crystal, space group, system, functional, remark, result
MgHfB4, Pmmm, "neutral point defect V_B (site 1 of 2), 24-atom supercell, referenced to the pure elements", DFT-r2SCAN, -, defect formation energy 2.90 eV
MoSi2-type FeAl2, I4/mmm, "point defect Ag_Fe, 20% Ag-doped", DFT-PBEsol, "doubtful: the moment doesn't fit the electron count, so bands are partly filled on this k-mesh", M_tot per cell 1.106 μB; highest spin moment of any atom 0.350 μB